Simulation summary

* initially clean (100) surface of MgO after 0.7 O per nm² have each been replaced by 2 F, 1.41 nm^2 surface supercell: r2SCAN+rVV10 (remark: from a provisional projection) F-Mg ICOHP (avg.), added F attached to 2 Mg -1.28 eV, mean F-Mg bond order (ICOBI) for added F bonded to 2 Mg 0.13